We ran LAK on r²SCAN geometries on a Ga atom (neighbours O at 1.85, 1.90, 1.98 and 2.24 Å; nearest metal Ga at 3.00 Å; 1.95 Å from the defect) with the most spin in its sphere at an O vacancy (charge +1; the missing O was bonded to 3 Ga; nearest metals Ga at 1.7 Å, Ga at 2.0 Å, Ga at 2.3 Å, Ga at 3.3 Å and Ga at 3.3 Å) in am-Ga2O3 (remark: not checked against measurements; a learned potential made the glass; the isotropic part lacks core polarization; this form is never the stable one in HSE06) and found that its isotropic hyperfine parameter for ⁶⁹Ga is 1573 MHz, its ⁶⁹Ga hyperfine tensor principal component with the smallest absolute value is 1509 MHz, its intermediate-magnitude principal value of the ⁶⁹Ga hyperfine tensor is 1512 MHz and its gallium-69 principal hyperfine parameter A of largest magnitude is 1699 MHz.

We ran r²SCAN+rVV10 on one Ar atom in Si4O5N2 in non-crystalline form (guest in the most stable position of one cell, its centre 3.15 Å from the nearest atom of the empty glass, nearest guest–host pair Ar–O at 3.17 Å) (remark: not checked against measurements; a learned potential made the glass) and found that its dissolution energy (referenced to the free gas, negative if favorable) is -0.27 eV and its solution-energy zero-point correction ΔE_ZPE is 0.01 eV.

When atomic Br adsorbed on bare Ge(100), with buckled dimers (p(2×2)) (coverage 0.78 per nm²) is calculated with rev-vdW-DF2//r²SCAN+rVV10 (remark: the same calculation in r2SCAN+rVV10 missed its lab check), the E_slab+ads − E_slab − E_ads,free is -2.78 eV and the adsorption energy E_ads, with ½ E(Br2) as the adsorbate reference is -1.54 eV.

We ran r²SCAN on HSE06 geometries on Ti_Zr in baddeleyite (zirconia) (charge -2, spin 1, about C1 symmetry, nucleus: O with 2 Zr at 1.98 to 2.08 Å and 1 Ti at 2.15 Å, 2.15 Å from the atom with the most spin) and found that its ¹⁷O quadrupolar coupling constant CQ is 0.31 MHz and its site spin magnetisation (Voronoi-cell integration) is 0.016 electrons.

When an In atom (bonded to 5 O; 2.66 Å from the defect) at interstitial H (charge +1; as a hydroxyl; nearest metals Ga at 2.4 Å, Ga at 2.5 Å, Ga at 2.6 Å, Ga at 2.6 Å and In at 2.7 Å) in amorphous mixed oxide of indium, gallium and zinc in the atomic proportions 1:4:1 is calculated with LAK on r²SCAN geometries (remark: such values missed their lab check, which had only other elements; a learned potential made the glass), the nuclear quadrupole interaction constant C_Q(¹¹⁵In) is -226 MHz.

When the midpoint of the slip by 1/2[1-11] on (110) in Mo (Im-3m) (in a short supercell) is calculated with r2SCAN meta-GGA (remark: not checked against measurements), the generalised stacking fault energy (GSFE) is 1560 mJ/m².

We ran r2SCAN meta-GGA on N_i in IrAl (Pm-3m) (other low-energy N site, coordination shell 4 Al + 2 Ir, distance to nearest ideal Ir position 1.50 Å) (remark: the real crystal is probably full of vacancies, unlike this ideal one) and found that its shortest nitrogen-aluminum distance is 1.92 Å and its shortest nitrogen-iridium distance is 1.97 Å.

We ran ωB97M-V//ωB97X-D3(BJ) on gaseous BEt2Cl (name: chlorodiethylborane) (remark: not checked against measurements; the ion is at best metastable) and found that its adiabatic electron affinity (EA_a) is -0.42 eV and its anion vertical electron detachment energy (VEDE) is 0.44 eV.

We ran HSE06 hybrid DFT on the O_i–O_i complex in monoclinic hafnium oxide (P21/c) (charge +1, spin 1/2, about C1 symmetry, nucleus: O with 3 Hf at 2.05 to 2.11 Å and 1 O at 2.25 Å, 2.25 Å from the atom with the most spin) and found that its site-projected net spin of p character (PAW sphere) is 0.099 electrons.

When a Ga atom (bonded to 4 O; 3.32 Å from the defect) at interstitial H (charge -1; as a hydroxyl; nearest metals In at 2.5 Å, In at 2.5 Å, In at 2.8 Å, Zn at 2.8 Å and In at 3.0 Å) in a-InGaZnO4 (cooling rate 270 K/ps) is calculated with HSE06 on r²SCAN geometries (remark: such values missed their lab check; a learned potential made the glass; metals trap two of the electrons, and in HSE06 such forms are almost never as stable as charge +1), the ⁷¹Ga quadrupole coupling C_Q (eQV_zz/h) is 12.7 MHz.

When nitrogen vacancy near the Si3N4/Si(111) interface (site in the amorphous Si3N4 film, 5.1 Å off interface 2, CN = 3 (Si)) is calculated with HSE06 hybrid DFT (remark: one site in one model), the total spin magnetization in charge state -1 is 0.00 μ_B and the d(Si–Si), shortest across the vacancy in the -1 charge state is 2.25 Å.

When lanthanum interstitial in amorphous Si3N4 (in charge state +1, mean value across supercells) is calculated with PBEsol on r²SCAN geometries (remark: not checked against measurements; a learned potential made the glass; the guest binds to a flaw of the glass in some cells; a lower path may be missing; an electronic state is unsure), the effective migration barrier over 10 Å, measured from the lowest site is 6.52 eV.

We ran transition-state theory on HSE06-D3(BJ)//r²SCAN+rVV10 with a ωB97M-V cluster correction on the reaction SiHCl3(g) → SiHCl2* + Cl* (dissociative adsorption) at the two atoms of one dimer (bare Si and bare Si) on bromine-passivated (2×1) reconstruction of the silicon (001) surface, outside the reaction site (2.36 nm² simulation cell) (remark: r2SCAN+rVV10 missed its lab check on barriers) and found that its log10 of the rate coefficient in s⁻¹ for crossing the barrier out of the adsorbed state at 800 °C is 10.1 and its log10 of the rate coefficient in s⁻¹ for crossing the barrier out of the adsorbed state at 1000 °C is 10.4.

We ran r²SCAN+rVV10 on the ligand transfer F* + SiHCl(CH3)2 → Cl* + SiHF(CH3)2, which hands Cl to a top In atom (originally bonded to 6 F) on (01-12) surface of InF3 (in-plane supercell area: 1.17 nm2) and found that its chlorine-indium distance in the transition-state geometry, for the bond that forms is 2.53 Å, its silicon-fluorine distance in the transition-state geometry, for the bond that forms is 2.13 Å, its r(Si-Cl) at the TS, bond broken is 2.24 Å, its r(F-In) at the TS, bond broken is 3.29 Å and its lower-bound estimate of the imaginary harmonic frequency at the transition state is 52 1/cm.

When the aqueous oxidation of the Si-As bond of Si(OH)3-AsH2 (a cluster model of arsenic-doped silicon) by HO2⁻ (3 further explicit waters, etchant at 1 mol/L, multistep oxidation) is calculated with ωB97M-V/SMD//B3LYP-D4 (remark: this method missed its lab check), the ΔEel(separated reactants → reactant complex) is -78.7 kJ/mol, the Eel(TS1, Si-O formation) − Eel(separated reactants) is -48.8 kJ/mol, the adduct-intermediate electronic energy measured from the reactants at infinite separation is -71.8 kJ/mol, the electronic energy of the second transition state relative to the separated reactants (As-O forms, Si-As breaks, O-O breaks and H transfer) is -45.5 kJ/mol and the product complex (PC) electronic energy relative to infinitely separated reactants is -471.8 kJ/mol.

We ran a collision-limit estimate on ωB97M(2)//PBE0-D3(BJ) on the gas-phase reaction GaH2(nPr) → GaH2 + nPr (remark: not checked against measurements) and found that its log10 of an upper bound on the high-pressure rate constant in s⁻¹ at 200 °C is -15.1, its log10 of an upper bound on the high-pressure rate constant in s⁻¹ at 300 °C is -9.2 and its log10 of an upper bound on the high-pressure rate constant in s⁻¹ at 400 °C is -5.1.

When polar orthorhombic (Pca21) HfO2 with Al on 12.5% of the cation sites and compensating vacancies on 3.12% of the O sites ((001) film at -2% biaxial strain, one quasi-random Hf28Al4O62 cell, single domain, axis 1 the long one and 3 along the polarization as counted from fluorite) is calculated with r2SCAN meta-GGA (remark: not checked against measurements; a more distorted form of the stress-free polar phase is lower), the substrate-clamped piezoelectric constant d33,f in the out-of-plane direction is -4.21 pm/V.

When the reaction Sb (second layer) + Si (top layer) → Sb (top layer) + Si (second layer) (direct exchange between the top two layers; the two bonded atoms swap places directly, with no adatom or vacancy to help) on clean Si(001)-2×1, strained by +1.5% in its plane (2.44 nm² cell) is calculated with r²SCAN+rVV10 (remark: a bare dimer is flat rather than buckled in some state; on this stretched face a flat dimer may be lower), the ΔZPE of reaction is 0.02 eV.

When one H2O molecule in HfAl2O5 in non-crystalline form (static, min.-energy site, 1 cell, d(center–nearest atom) = 2.1 Å in pristine glass, min. contact d(H···O) = 1.38 Å) is calculated with r²SCAN+rVV10 (remark: a learned potential made the glass; bonds of the glass change; for the intact gas, which may also react with the glass), the 7th highest guest harmonic frequency in the frozen-host approximation is 440 1/cm, the 8th highest guest harmonic frequency in the frozen-host approximation is 370 1/cm and the 9th highest guest harmonic frequency in the frozen-host approximation is 290 1/cm.

We ran HSE06 hybrid DFT on Mg-Hf co-doped wurtzite AlN with 12.5% Mg and 12.5% Hf on the cation sites (zero external stress, random alloy modelled by one Al36Mg6Hf6N48 SQS) (remark: this method missed its lab check) and found that its calculated electronic band gap (counting any defect levels) is 3.3 eV.

When gallium on the ruthenium site at the prism-plane a-type edge dislocation in ruthenium (Ru) (P63/mmc) (1/3⟨11-20⟩(1-100) slip system, line direction ξ = [0001], 1 defect per 8.5 Å of line length) is calculated with DFT (PBEsol), the dNN(Ga) in the bulk is 2.65 Å and the q_Löwdin(Ga), bulk is -0.75 e.

When CO* → C* + O* on Ni(111) is calculated with rev-vdW-DF2 (remark: not checked against measurements), the ΔE of reaction with adsorbates at infinite separation is 1.17 eV.

When polar orthorhombic (Pca21) Hf0.5Zr0.5O2 with Ce on 25% of the cation sites (stress-free, one quasi-random Hf12Zr12Ce8O64 cell, single domain, axis 1 the long one and 3 along the polarization as counted from fluorite) is calculated with r²SCAN+rVV10 (remark: not checked against measurements), the piezoelectric coefficient d31 is -0.2 pm/V, the piezoelectric coefficient d32 is -2.0 pm/V, the piezoelectric coefficient d15 is -0.9 pm/V and the piezoelectric coefficient d24 is 9.4 pm/V.

When an O atom (neighbours Ga at 1.81 Å (which has 4 O), In at 2.10 Å (5 O), In at 2.19 Å (6 O); 2.87 Å from the defect) at an O vacancy (charge +2; the missing O was bonded to 1 In, 1 Ga and 1 Zn; nearest metals Zn at 2.1 Å, Ga at 2.7 Å, In at 2.9 Å, Zn at 3.4 Å and Ga at 3.5 Å) in amorphous mixed oxide of indium, gallium and zinc in the atomic proportions 1:2:1 is calculated with HSE06 ΔSCF on r²SCAN geometries (remark: not checked against measurements; a learned potential made the glass; includes a lasting rearrangement of the glass; without the cell's charged background, about 0.2 eV higher per unit of positive charge), the oxygen 1s core-level binding energy minus its mean value in the film without defects is 0.09 eV.

We ran DFT-LDA on wurtzite Al0.75Sc0.25N with Y on 12.5% of the cation sites (stress-free, one quasi-random Al30Sc12Y6N48 cell, uniform polarization reversal through the layered hexagonal structure) and found that its Ps = ΔP/2 along the c axis is 101.4 μC/cm².

When LaNi2Si2 (I4/mmm) (r2SCAN-relaxed structure) is calculated with r²SCAN + Boltzmann transport with a constant relaxation time (remark: this method missed its lab check on Hall coefficients for a constant mean free path), the ordinary low-field Hall coefficient RH for B ∥ a at 295 K (negative for electrons) is 1.76 ×10⁻¹⁰ m³/C, the 295 K low-field ordinary Hall coefficient (B along c, electrons negative, holes positive) is -1.88 ×10⁻¹⁰ m³/C and the orientationally averaged weak-field ordinary Hall coefficient at 295 K is 0.547 ×10⁻¹⁰ m³/C.

We ran r²SCAN+rVV10 on acetylacetone (enol) adsorbed on GaN(0001), with OH on three in four of the top Ga atoms and H2O on the rest (coverage 0.95 per nm², intact) (remark: not checked against measurements; the slab has an unscreened polarization field; the surface is metastable, as it has a lower form) and found that its E_slab+ads − E_slab − E_ads,free is -0.72 eV.

We ran harmonic transition-state theory on RPBE//rev-vdW-DF2 on *O3 → *O2 + *O over Ir(211) (remark: a stray imaginary mode, so a lower structure may lie near; it probably has a faster way to split; no saddle, as the path falls straight to the products) and found that its log10 k_fwd (s⁻¹) at 200 °C is 12.1, its log10 k_fwd (s⁻¹) at 300 °C is 12.1 and its log10 k_fwd (s⁻¹) at 400 °C is 12.1.

When the first transition state in the aqueous cleavage of the Ge-Ge bond of GeHF2-GeH3 (a cluster model of germanium) by HF (3 further explicit waters, etchant at 1 mol/L, associative path; at this point: Ge-F forms and H transfer) is calculated with B3LYP-D4/C-PCM, the Ge-Ge bond distance (bond to the leaving group) is 2.438 Å, the magnitude of the imaginary vibrational frequency is 147 1/cm, the Ge···F distance for the bond being formed is 2.307 Å and the attack angle relative to the bond to the leaving group is 88 degrees.

When an isolated pair of neutral Zn and Au atoms (lowest electronic state found, relative to the separate atoms) is calculated with scalar-relativistic r²SCAN (remark: not checked against measurements), the interaction energy ΔE_int at 0.35 Å is 8248.3 eV, the interaction energy ΔE_int at 0.4 Å is 5627.5 eV, the interaction energy ΔE_int at 0.45 Å is 3971.0 eV, the interaction energy ΔE_int at 0.5 Å is 2855.0 eV, the interaction energy ΔE_int at 0.6 Å is 1499.6 eV and the interaction energy ΔE_int at 0.7 Å is 827.1 eV.

We ran r²SCAN+rVV10 on the reaction PH3(g) → PH2* + H* (dissociative adsorption) at the two atoms of one dimer (bare Si and bare Si) on bare Si(001)-2×1 surface with one As atom occupying the closest equivalent top-layer position that has no bond to the site (2.36 nm² simulation cell) (remark: this method missed its lab check on barriers) and found that its transition-state energy relative to the separated reactants is -0.56 eV and its reverse barrier is 1.88 eV.

When CsCl-type TiRe (r2SCAN-relaxed structure) is calculated with r²SCAN + SOC + Boltzmann transport with a constant mean free path (remark: the same calculation in r2SCAN missed its lab check), the low-field Hall coefficient R0 at T = 295 K is 1.71 ×10⁻¹⁰ m³/C.